Computed values

[PBE] MoS2Se2W (P-6m2, #187) (remark: doubtful): electron effective mass m* = 0.43 m0
[PBEsol] magnesium zinc oxide Mg3ZnO4 (Imm2, #44), -2% [100] uniaxial strain: electron effective mass m* = 0.30 m0
[WC] HfPtS2Se2 (Pm, #6): electron effective mass m* = 0.49 m0
[rev-vdW-DF2] AlB7N8 (Fmm2, #42): electron effective mass m* = 0.91 m0
[LDA] CdI2 (cadmium iodide), two-dimensional structure, in-plane strain: -1%, biaxial: electron effective mass m* = 0.42 m0
[r2SCAN] BaSnF6 (barium hexafluorostannate) (R-3, #148), +1.5% (0001) biaxial strain: electron effective mass m* = 0.64 m0
[r2SCAN] HfSiO4 (P2): electron effective mass m* = 0.58 m0
[PBEsol] barium strontium zirconium oxide BaSrZr2O6 (Pmm2, #25), +1.5% equibiaxial strain in (001), other strain components zero: electron effective mass m* = 0.54 m0